Computed values

Cs4V2O7 in C2/m by r²SCAN+U => atomic volume 21.8 Å³/atom
Li3Zn3Ti6O16 in P21, gap: HSE06, wavelength: 589, thickness: 500 by r²SCAN+U => computed Kane energy at the minimum direct band gap 0.00 eV
CuAsSe in Pbcn, (001) surface by r²SCAN => E_surf 0.39 J m-2
BeWO4 (beryllium tungstate) in P2/c by HSE => computed minimum direct energy gap 4.89 eV, computed band gap in the presence of spin-orbit coupling 4.74 eV
Rb2KAsF6 in Fm-3m by r²SCAN => E_form -2.66 eV per atom
Ge2Te3 in R-3m by vdW-DF-cx => atomic volume 26.6 Å³/atom
K2LiGaF6 in Fm-3m, (111) surface by r²SCAN (remark: may be polar) => E_surf 1.02 J m-2
CoSn in P213, (110) surface plane, treated as non-magnetic by GGA-PBEsol => WF 4.55 eV
CaV3O8 in C2/m by r²SCAN+U (remark: the magnetic order is undecided) => maximum local magnetic moment 0.78 μB, saturation magnetisation μ_0M_s 0.07 T, min(E_non-FM) − EFM 0.0 meV per magnetic atom
AuInSe2 in Fdd2 by HSE => atomic volume 28.5 Å³/atom
CuCd2InS4 in I-42m by derived from AFQMC on cohesion (with the RPA's size correction) => electron correlation contribution to the cohesive energy 1.40 eV per atom
YMgAu in P-62m by r²SCAN => bulk modulus B 78 GPa